TiTaRu3Al3 (Pmm2) / OFR2 / average DOS within approximately ±0.2 eV of the Fermi level: 0.653 states/eV per atom